{"compound": "Si vacancy near the interface of SiO2 on the (1-100) face of 4H-SiC", "system": "at a depth of 2.1 Å in the 4H-SiC from interface 2, site bound to 4 C", "method": "r²SCAN", "remark": "one site in one model; shallow levels aren't counted; the defect moves or rebonds away from this site; includes a wider rearrangement of the stack", "thermodynamically stable charge state with EF at the 4H-SiC valence band maximum [e]": 2, "q at EF = E_CBM (4H-SiC) [e]": -2}